- silver(111) on top of orthorhombic perovskite-type yttrium orthoaluminate (100): r²SCAN+rVV10 (remark: this method failed a lab check: a work of adhesion's change between two substrates) ideal work of separation 0.870 J m⁻², work of adhesion (limited to the metal's work of cohesion) 0.872 J m⁻², wetting angle θ 107 deg
- CuBS2(110) on a molybdenum diselenide (0001) substrate: r²SCAN+rVV10 with HSE06 band edges VBO (film relative to the substrate) -0.764 eV, CBO (film relative to the substrate) 0.571 eV
- film of Ta6S(10-1) on monoclinic HZO(001) [ferroelectric hafnia (100)]: r²SCAN+rVV10 closest atomic contact across the interface 2.06 Å, interface dipole Δ -0.478 eV
- P4/nmm PrOI(001) on F-43m InP(100): r²SCAN+rVV10 ideal work of separation 0.341 J m⁻², closest atomic contact across the interface 3.39 Å, interface dipole Δ -0.416 eV
- film of fcc cobalt(111) on titanium nitride (100): r²SCAN+rVV10 ideal work of separation 2.48 J m⁻², closest atomic contact across the interface 2.04 Å, ΔΦ (film relative to the substrate) 2.30 eV
- Fm-3m BaSe(100) on Fm-3m Mg2Ge(110): r²SCAN+rVV10 with HSE06 band edges VBO (film relative to the substrate) -1.79 eV, CBO (film relative to the substrate) 0.460 eV
- GaAs0.5625P0.4375/AlAs0.4375P0.5625 on Al0.0625Ga0.9375As(110): HSE06 + spin-orbit coupling CBO (second layer relative to the first layer) -0.209 eV, VBO (first layer relative to the second layer) 0.610 eV, calculated band gap of the first layer 1.59 eV, calculated band gap of the second layer 1.99 eV
- film of TmTl(110) on ThNiSn(110): r²SCAN+rVV10 (remark: this method failed a lab check: work of separation) ideal work of separation 2.10 J m⁻²
- film of tin(110) on Ni3Sn4(20-1), fit 4: r²SCAN+rVV10 ideal work of separation 1.99 J m⁻², closest atomic contact across the interface 2.50 Å, ΔΦ (film relative to the substrate) 0.107 eV
- P63mc CdS(11-20) on F-43m CdTe(110): r²SCAN+rVV10 ideal work of separation 0.216 J m⁻², closest atomic contact across the interface 2.61 Å, interface dipole Δ 0.117 eV
- film of ErMg(110) on cubic lanthanum aluminate (110): r²SCAN+rVV10 (remark: this method failed a lab check: work of separation) ideal work of separation 2.64 J m⁻²
- scandium trialuminide (111) on top of anti-CdI2-type tantalum hemicarbide (0001): r²SCAN+rVV10 ideal work of separation 3.93 J m⁻², work of adhesion (limited to the metal's work of cohesion) 3.00 J m⁻², wetting angle θ 0 deg, interfacial separation 2.35 Å
- BaMg2As2(10-11) on a barium hydride (011) substrate: r²SCAN+rVV10 with HSE06 band edges VBO (film relative to the substrate) 1.90 eV, CBO (film relative to the substrate) -0.409 eV
- P6422 TaSi2(10-10) on Pm-3m Ca3SnO(110), fit 2: r²SCAN+rVV10 closest atomic contact across the interface 1.98 Å, interface dipole Δ 1.68 eV
- junction between AlxGa1−xN (x = 0.8125) and InxAl1−xN (x = 0.0625), (10−10) orientation, at the in-plane lattice constant of AlN: HSE06 + spin-orbit coupling CBO (second layer relative to the first layer) -0.115 eV, calculated band gap of the first layer 5.14 eV, calculated band gap of the second layer 5.04 eV
- film of manganese arsenide (10-11) on GST124(0001): r²SCAN+rVV10 (remark: this method failed a lab check: work of separation) ideal work of separation 0.825 J m⁻²
- CuPd(110) on top of Ca-terminated orthorhombic perovskite-type calcium titanate (010): r²SCAN+rVV10 with HSE06 band edges barrier height Φ_Bn 1.52 eV
- Fd-3m Ge(111) on R-3m Bi2Te3(0001): r²SCAN+rVV10 with HSE06 band edges VBO (film relative to the substrate) 0.873 eV, CBO (film relative to the substrate) 1.28 eV
- palladium(111) on an indium nitride (0001)A substrate: r²SCAN+rVV10 with HSE06 band edges (remark: this method failed a lab check: a barrier's change between two metals on one substrate) barrier height Φ_Bn -0.279 eV, barrier height Φ_Bp 0.963 eV
- orthorhombic YMnC2 [Cmcm, no. 63]: DFT (r2SCAN) first-step aluminum uptake by weight of starting material 16.1 %
- film of dihafnium silicide (101) on aluminum arsenide (110): r²SCAN+rVV10 (remark: this method failed a lab check: work of separation) ideal work of separation 1.79 J m⁻²
- film of bismuth iridate (100) on indium oxide (100): r²SCAN+rVV10 closest atomic contact across the interface 2.04 Å
- film of cobalt disilicide (110) on iridium oxide (110): r²SCAN+rVV10 ideal work of separation 3.05 J m⁻², closest atomic contact across the interface 1.78 Å, ΔΦ (film relative to the substrate) -0.993 eV
- P4/mmm MnGa(001) on Fm-3m TaN(100): r²SCAN+rVV10 ideal work of separation 2.70 J m⁻², closest atomic contact across the interface 1.98 Å
- scandium niobate (110) on an InGaAs2(100) [zincblende (110)] substrate: r²SCAN+rVV10 with HSE06 band edges VBO (film relative to the substrate) -3.46 eV, CBO (film relative to the substrate) 1.12 eV
- Ca2Sn3O8 [R-3m]: DD-RSH-CAM with spin-orbit coupling calculated smallest vertical gap relative to the band gap E_g, both from DD-RSH-CAM 0.00 eV
- P-3m1 NiTe2(0001) on C2/m BiS2(10-1): r²SCAN+rVV10 with HSE06 band edges (remark: this method failed a lab check: a barrier's change between two metals on one substrate) barrier height Φ_Bp 0.923 eV
- AlGaN2(100) [wurtzite (11-20)] on a tantalum oxynitride (100) substrate: r²SCAN+rVV10 with HSE06 band edges VBO (film relative to the substrate) -0.683 eV, CBO (film relative to the substrate) 0.629 eV
- film of platinum(111) on silver indium selenide (101): r²SCAN+rVV10 (remark: this method failed a lab check: work of separation) ideal work of separation 1.88 J m⁻²
- film of hafnium disilicide (010) on copper zinc germanium selenide (001): r²SCAN+rVV10 closest atomic contact across the interface 2.46 Å, interface dipole Δ -0.380 eV
- vanadium(110) on top of TiAl-terminated antiperovskite-type Ti3AlN(111): r²SCAN+rVV10 ideal work of separation 5.02 J m⁻², work of adhesion (limited to the metal's work of cohesion) 5.02 J m⁻², wetting angle θ 44.1 deg, interfacial separation 2.19 Å
- orthorhombic Y2MnC4 [Ibam, no. 72]: DFT (r2SCAN) first-step aluminum uptake by weight of starting material 5.8 %